Computed values

the reaction MoCp(CO)2(NO)* → Mo(cyclo[CCHCHCHCH])(CO)2(NO)* + H* on Mo(110) precovered with 11.4 O per nm² (periodic surface cell of 1.75 square nanometres) was studied in harmonic transition-state theory on optB88-vdW//rev-vdW-DF2 (remark: the same calculation in rev-vdW-DF2 missed its lab check on clean surfaces' barriers; the layer has a lower arrangement that the search missed; the layer rearranges into a higher form than its reference, and a lower one may exist; may be too fast, as any rise to the separated fragments isn't counted), where its log10 of the probability of reaction per impinging gas molecule at 300 °C, provided the layer does not block it equals 0.0. Within harmonic transition-state theory on rev-vdW-DF2, CH3CH2I* → C2H5* + I* on Ir(111) precovered with 7.8 CO/nm² (periodic surface cell of 1.03 square nanometres) (remark: this method missed its lab check on clean surfaces' barriers; the barrier may be too high, as the path starts above the reactants' lowest state; the layer rearranges into a higher form than its reference, and a lower one may exist; any barrier to entering the layer is left out; further bonds break past the saddle) is found to have a log10 of the probability of reaction per impinging gas molecule at 300 °C, provided the layer does not block it of -3.6. Within harmonic transition-state theory on optB88-vdW//rev-vdW-DF2, the reaction Ru(Me-amd)2(CO)2* → Ru(Me-amd)2(CO)* + CO* on Ru(0001) precovered with 4.4 C2H5 per nm² (1.59 nm² cell, Me-amd: N,N'-dimethylacetamidinate) (remark: the same calculation in rev-vdW-DF2 missed its lab check on clean surfaces' barriers; the barrier may be too high, as the path starts above the reactants' lowest state; the layer rearranges into a higher form than its reference, and a lower one may exist; the search may have missed a lower arrangement of the layer; may be too fast, as any rise to the separated fragments isn't counted) is found to have a log10 of the probability of reaction per impinging gas molecule at 300 °C, provided the layer does not block it of 0.0. the reaction HCOOH* → CHOH* + O* on Rh(111) precovered with 1.3 hfac per nm² (1.57 nm² cell, hfac: hexafluoroacetylacetonate) was studied in harmonic transition-state theory on RPBE//rev-vdW-DF2 (remark: the barrier may be too high, as the path starts above the reactants' lowest state; any barrier to entering the layer is left out), where its log10 of the probability of reaction per impinging gas molecule at 300 °C, provided the layer does not block it equals -15.4. Within harmonic transition-state theory on r2SCAN+rVV10//rev-vdW-DF2, the reaction Ti(N(CH3)2)2Cl2* → Ti(N(CH3)2)Cl2* + N(CH3)2* on Si-terminated C54-TiSi2(111) precovered with 5.1 I per nm² (periodic surface cell of 1.36 square nanometres) (remark: the same calculation in rev-vdW-DF2 missed its lab check on clean surfaces' barriers; the surface itself rearranges; any barrier to entering the layer is left out; only an estimate, as no saddle converged; may be too fast, as any rise to the separated fragments isn't counted) is found to have a log10 of the probability of reaction per impinging gas molecule at 300 °C, provided the layer does not block it of -9.1. SiH4* → SiH3* + H* on tetragonal MoSi2(112), Si-terminated, 4.0 PF3 nm⁻² precoverage (periodic surface cell of 1.24 square nanometres) was studied in harmonic transition-state theory on RPBE//rev-vdW-DF2 (remark: the layer has a lower arrangement that the search missed; the surface itself rearranges; counts from the reactant's rearranged layer; the top may be too high, as its layer is in a higher form than the reactant's; the search may have missed a lower arrangement of the layer), where its log10 of the probability of reaction per impinging gas molecule at 300 °C, provided the layer does not block it equals -12.3. Within harmonic transition-state theory on r2SCAN+rVV10//rev-vdW-DF2, the reaction NiCp(NO)* → Ni(cyclo[CCHCHCHCH])(NO)* + H* on Ni/Si-terminated NiSi(111) precovered with 5.2 CH3 per nm² (periodic surface cell of 1.16 square nanometres) (remark: the same calculation in rev-vdW-DF2 missed its lab check on clean surfaces' barriers; the barrier may be too high, as the path starts above the reactants' lowest state; the layer rearranges into a higher form than its reference, and a lower one may exist; may be too fast, as any rise to the separated fragments isn't counted) is found to have a log10 of the probability of reaction per impinging gas molecule at 300 °C, provided the layer does not block it of -10.5.